{"formula": "film of cubic YIr2(100) on tetragonal Cu2ZnGeSe4(001)", "xc": "r²SCAN+rVV10", "remark": "this method failed a lab check: work of separation", "work of separation per unit area [J/m²]": 2.27}
{"formula": "film of orthorhombic GeSe(100) on hexagonal BeO(10-10)", "xc": "r²SCAN+rVV10", "work of separation per unit area [J/m²]": 0.40, "smallest cross-interface atomic separation [Å]": 2.88, "interface dipole [eV]": -0.12}
{"formula": "film of orthorhombic Cu2HgSiS4(010) on orthorhombic Ag3AsS4(010)", "xc": "r²SCAN+rVV10", "work of separation per unit area [J/m²]": 0.68, "smallest cross-interface atomic separation [Å]": 2.30, "interface dipole [eV]": -0.18}
{"formula": "Cr(110) on an Al2O3(100) (β-gallia structure) substrate", "xc": "r²SCAN+rVV10", "remark": "this method failed a lab check: a work of adhesion's change between two substrates", "interface separation energy [J/m²]": 0.80, "work of adhesion Wad (at most 2γ_metal) [J/m²]": 0.80, "contact angle θ [deg]": 138, "experiment": "Cr on Al2O3: work of adhesion 2.02 J/m² (single crystal, (0001) face, liquid metal)"}
{"formula": "Fm-3m CeO2(111) on R-3m Th3N4(0001)", "xc": "r²SCAN+rVV10", "work of separation per unit area [J/m²]": 2.50, "smallest cross-interface atomic separation [Å]": 2.31, "interface dipole [eV]": 0.38}
{"formula": "P21/m HfS3(001) on P42/mnm TiO2(110)", "xc": "r²SCAN+rVV10", "work of separation per unit area [J/m²]": 0.26, "smallest cross-interface atomic separation [Å]": 2.89, "interface dipole [eV]": 0.04}
{"formula": "film of tetragonal TaAs(103) on monoclinic Sb2AsS2(20-1)", "xc": "r²SCAN+rVV10", "remark": "this method failed a lab check: work of separation", "work of separation per unit area [J/m²]": 0.48}
{"formula": "film of tetragonal Ba2OTe(001) on orthorhombic ScAlO3(100)", "xc": "r²SCAN+rVV10", "work of separation per unit area [J/m²]": 0.57, "smallest cross-interface atomic separation [Å]": 2.85, "interface dipole [eV]": -0.48}
{"formula": "Fm-3m HoTe(100) on P63mc CdS(10-10)", "xc": "r²SCAN+rVV10", "remark": "this method failed a lab check: work of separation", "work of separation per unit area [J/m²]": 0.85}
{"formula": "film of cubic Pr2O3(110) on rhombohedral LaAlO3(10-14)", "xc": "r²SCAN+rVV10", "work of separation per unit area [J/m²]": 2.09, "smallest cross-interface atomic separation [Å]": 1.88, "interface dipole [eV]": -1.86}
{"formula": "Cmcm Pd3Te2(010) on I-42d ZnSiAs2(100)", "xc": "r²SCAN+rVV10", "remark": "this method failed a lab check: work of separation", "work of separation per unit area [J/m²]": 1.40}
{"formula": "P6/mmm YSi2(10-11) on C2/c SnNb2O6(100)", "xc": "r²SCAN+rVV10", "remark": "this method failed a lab check: work of separation", "work of separation per unit area [J/m²]": 0.39}
{"formula": "film of tetragonal CuGaSe2(110) on tetragonal SnO(001)", "xc": "r²SCAN+rVV10", "work of separation per unit area [J/m²]": 0.41, "smallest cross-interface atomic separation [Å]": 2.58, "interface dipole [eV]": 0.92}
{"formula": "film of rhombohedral PtCoO2(11-20) on orthorhombic AuSn4(010)", "xc": "r²SCAN+rVV10", "work of separation per unit area [J/m²]": 1.79, "smallest cross-interface atomic separation [Å]": 2.17, "contact potential difference [eV]": 0.49}
{"formula": "Pt(111) on a CaTiO3(001) (orthorhombic perovskite structure) substrate", "xc": "r²SCAN+rVV10", "remark": "this method failed a lab check: a work of adhesion's change between two substrates", "interface separation energy [J/m²]": 1.21, "work of adhesion Wad (at most 2γ_metal) [J/m²]": 1.21, "contact angle θ [deg]": 115}
{"formula": "film of cubic SrN2O6(100) on orthorhombic CaH2(100)", "xc": "r²SCAN+rVV10", "work of separation per unit area [J/m²]": 0.49, "smallest cross-interface atomic separation [Å]": 2.38, "interface dipole [eV]": 0.11}
{"formula": "Fm-3m YB12(110) on Fd-3m Lu2Sn2O7(110)", "xc": "r²SCAN+rVV10", "remark": "this method failed a lab check: work of separation", "work of separation per unit area [J/m²]": 2.10}
{"formula": "film of tetragonal ZnSnAs2(100) on orthorhombic LaAsTe(001)", "xc": "r²SCAN+rVV10", "work of separation per unit area [J/m²]": 0.83, "smallest cross-interface atomic separation [Å]": 2.55, "interface dipole [eV]": 0.28}
{"formula": "P-4m2 CdZnTe2(100) [zincblende (110)] on I-42d CuGaSe2(110)", "xc": "r²SCAN+rVV10", "work of separation per unit area [J/m²]": 0.31, "smallest cross-interface atomic separation [Å]": 2.68, "interface dipole [eV]": -0.37}
{"formula": "CoAl(110) on an AlF3(11−20) (rhombohedral trifluoride structure) substrate", "xc": "r²SCAN+rVV10", "remark": "this method failed a lab check: a work of adhesion's change between two substrates", "interface separation energy [J/m²]": 0.35, "work of adhesion Wad (at most 2γ_metal) [J/m²]": 0.35, "contact angle θ [deg]": 150}
{"formula": "film of rhombohedral NiTiO3(10-11) on tetragonal Zr3GeO8(001)", "xc": "r²SCAN+rVV10", "work of separation per unit area [J/m²]": 1.59, "smallest cross-interface atomic separation [Å]": 1.96, "interface dipole [eV]": -0.31}
{"formula": "Pd(111) on a ZrSiO4(101) (zircon structure) substrate", "xc": "r²SCAN+rVV10", "remark": "this method failed a lab check: a work of adhesion's change between two substrates", "interface separation energy [J/m²]": 1.24, "work of adhesion Wad (at most 2γ_metal) [J/m²]": 1.24, "contact angle θ [deg]": 110}
{"formula": "film of orthorhombic PtO2(010) on cubic CdSe(110)", "xc": "r²SCAN+rVV10", "work of separation per unit area [J/m²]": 1.17, "smallest cross-interface atomic separation [Å]": 1.90, "interface dipole [eV]": 2.80}
{"formula": "film of tetragonal Ga2AsP(100) [zincblende (110)] on cubic MgAl2O4(110)", "xc": "r²SCAN+rVV10", "work of separation per unit area [J/m²]": 1.18, "smallest cross-interface atomic separation [Å]": 1.93, "interface dipole [eV]": 1.32}